Calculated properties

Formula, Space group, System, Theory, Remark, E_vac − E_VBM [eV]
MoSSe, P63mc, "sheet, 1 layer", DFT-r2SCAN, doubtful, 5.46